## tetragonal Ba5Bi2OTe in P4/mmm, no. 123, P_Te, on 1 of 4 sublattice sites
DFT-r2SCAN results
calculated widest gap near the Fermi level: 0.989 eV
calculated gap between filled and empty levels: 0.000 eV

## rhombohedral La2Rh3Ge in R-3m, no. 166, neutral B_i, 24-atom supercell, referenced to the pure elements
r2SCAN+SOC results
remark: doubtful: it includes the strain energy of another functional's geometry
defect formation energy: 1.80 eV